Computed values

When a free-standing (001) film of 8 cation layers cut from tetragonal (P42/nmc) Hf0.5Zr0.5O2 (indexed on a 3.6 × 3.6 × 5.2 Å cell, Hf and Zr in alternate planes, with 2 H2O taken up on each face per 26 Å² cell) is calculated with r2SCAN+rVV10 (remark: not checked against measurements; it may have no barrier to the lower form; sensitive to the arrangement of H; only metastable; the k-mesh can miss a band edge), the ionisation energy (face with the higher vacuum level) is 5.97 eV, the ionisation energy (face with the lower vacuum level) is 5.14 eV, the electron affinity (face with the higher vacuum level) is 1.45 eV, the electron affinity (face with the lower vacuum level) is 0.62 eV and the calculated band gap (counting any surface states) is 4.52 eV.
When a C atom (in C3H9Si; bonded to 3 H and Si; one of 3 alike) of the adsorbed product of the step Ge-H* + SiMe3(NMe2) → Ge-SiMe3* + HNMe2 on H-terminated Ge(111) (one H per top-layer Ge atom) (surface coverage 0.80 nm⁻²) is calculated with r2SCAN ΔSCF on r2SCAN+rVV10 geometries (remark: not checked against measurements; the product may have lower forms), the core-level C 1s binding-energy shift (relative to C bonded to 3 H and Si in gaseous SiMe3(NMe2)) is -0.94 eV, the initial-state part of the C 1s shift (relative to C bonded to 3 H and Si in gaseous SiMe3(NMe2)) is 0.65 eV and the final-state (screening) part of the C 1s shift (relative to C bonded to 3 H and Si in gaseous SiMe3(NMe2)) is -1.59 eV.
We ran r2SCAN+rVV10 on the reaction Sn-O + H2 → Sn-H + H-O of one molecule with one Sn-O bond in amorphous phase of ZnSnO$_{3}$ (attack at Sn with 5 O nearest neighbors, breaking a typical 2 Å bond to O, which has 2 Sn and 1 Zn neighbors and bond angles of 126° and 132° with that bond) (remark: barely checked against measurements; a learned potential made the glass; probably about 0.2 eV too low, to judge by coupled cluster on molecules; the search is unsure in glasses with a metal; reducing the cations instead may be far more favourable; the attacked bond doesn't fully break) and found that its transition-state energy (relative to the free gas and the empty glass) is 1.49 eV and its activation barrier (from the molecule's lowest state beside the bond) is 1.13 eV.
We ran HISS on a Si vacancy near the interface between SiO$_{2}$ and relaxed Si$_{0.5}$Ge$_{0.5}$(001) (1.8 Å into the Si0.5Ge0.5 from interface 2, at a site bonded to 1 Ge + 1 O + 2 Si) (remark: one site in one model; not converged with the cell's size; the same calculation in HSE06 missed its lab check) and found that its effective correlation energy U (charge -1) is 0.62 eV.
We ran r2SCAN on a vacant O site paired with Nb incorporated on the Hf sublattice in monoclinic HfO$_{2}$ (lowest-energy structure taken separately for each charge) (remark: not checked against measurements) and found that its lowest principal value of the elastic dipole (positive if it expands the crystal) (charge +1, Fermi level at the valence band top) is -7.5 eV, its middle principal value of the elastic dipole (positive if it expands the crystal) (charge +1, Fermi level at the valence band top) is -5.2 eV and its highest principal value of the elastic dipole (positive if it expands the crystal) (charge +1, Fermi level at the valence band top) is -1.8 eV.
We ran r2SCAN+rVV10 on a surface O atom (bonded to 3 Y, and to Mo of the adsorbate; 0.8 Å below the adsorbate-free surface's top heavy atom) beside reacted MoO2Cl2 (split into ClMoO2 (on O and Y) and Cl (on Y)) on hydroxylated bixbyite Y2O3(111), with 3.1 bridging OH per nm² (coverage 0.52 per nm²) (remark: other products may be lower) and found that its shortest bond length O-Y is 2.24 Å, its longest bond length O-Y is 2.61 Å and its bond length O-Mo (to the adsorbate) is 1.94 Å.
We ran r2SCAN on r2SCAN+rVV10 geometries on a surface Mo atom (bonded to 10 Mo, and to Cl of the adsorbate; level with the adsorbate-free surface's top heavy atom; one of 4 alike) beside reacted AlMeCl2 (split into CH3Al (on Mo) and 2 × Cl (on Mo)) on bare Mo(110) surface (surface coverage 0.89 nm⁻²) (remark: other products may be lower) and found that its Bader charge of Mo (ground state) is 0.10 e, its Bader charge of Mo (with the core hole, counting its charge) is -0.32 e and its range of the initial-state Mo 3d5/2 shifts over the like atoms (highest less lowest) is 0.07 eV.
When a surface Al atom (bonded to H and 9 Al; 0.2 Å above the adsorbate-free surface's top heavy atom) beside the adsorbed product of the step N2H4 → NHNH2* + H* (N2H4 dissociates at a bond to H) on bare Al(111) surface (surface coverage 0.91 nm⁻²) is calculated with r2SCAN ΔSCF on r2SCAN+rVV10 geometries (remark: its lab check passed, but had no case like this; the product may have lower forms), the core-level Al 2p3/2 binding energy (from the Fermi level, calibrated to one measured line) is 72.62 eV, the core-level Al 2p3/2 binding-energy shift (relative to the substrate's own line) is -0.03 eV, the initial-state part of the Al 2p3/2 shift (relative to the substrate's own line) is -0.14 eV and the final-state (screening) part of the Al 2p3/2 shift (relative to the substrate's own line) is 0.11 eV.